We ran r2SCAN ΔSCF on an O atom (of a hydroxyl; neighbours Ga at 1.83 Å (which has 4 O); H at 0.983 Å; 0.98 Å from the defect) at interstitial H (charge -1; as a hydroxyl; nearest metals Ga at 2.3 Å, Ga at 2.5 Å, Ga at 2.6 Å, Ga at 2.7 Å and Ga at 2.7 Å) in non-crystalline In-Ga oxide of metal composition In:Ga = 1:5 (remark: a learned potential made the glass; metals trap two of the electrons, and in HSE06 such forms are almost never as stable as charge +1; includes a lasting rearrangement of the glass; without the cell's charged background, about 0.2 eV higher per unit of positive charge) and found that its EB(O 1s) − ⟨EB(O 1s, defect-free film)⟩ is 0.27 eV.
When an O atom (bonded to 1 Si at 1.69 Å and 2 Hf at 1.99 to 2.32 Å; 2.0 Å from the defect's centre; 0.3 Å into the amorphous SiO2 from the SiO2/HfO2 interface nearest the channel's upper face) at an O vacancy (charge 0; 0.5 Å into the amorphous SiO2 from the SiO2/HfO2 interface nearest the channel's upper face) in a stack of Si(001)/SiO2/HfO2 stack is calculated with PBEsol ΔSCF on HSE06 geometries (remark: atoms' shifts narrowly missed their lab check; one small model of the interface; a final state kept from drawing electrons into an empty level; without the defect, a final state kept from drawing electrons into an empty level), the change in the same atom's O 1s binding energy on introducing the defect is 0.47 eV, the initial-state part of the defect-induced O 1s BE shift (same atom, with vs. without the defect) is 0.58 eV and the final-state contribution to the O 1s core-level shift relative to the same atom without the defect is -0.11 eV.